{"formula": "Co3Ga2V3", "sg": "Pn-3m", "xc": "r2SCAN meta-GGA", "cobalt electric field gradient (Vzz) [×10²¹ V/m²]": -2.70, "η of the EFG at Co": 0.00, "absolute value of eQV_zz/h at the cobalt nucleus [MHz]": 27.5, "highest-frequency Co NQR line [MHz]": 5.88, "gallium electric field gradient (Vzz) [×10²¹ V/m²]": -3.43, "η of the EFG at Ga": 0.00}
{"formula": "CaGe3Zn4", "sg": "P4/mmm", "xc": "r2SCAN meta-GGA", "absolute value of eQV_zz/h at the zinc nucleus [MHz]": 3.36, "highest-frequency Zn NQR line [MHz]": 0.891}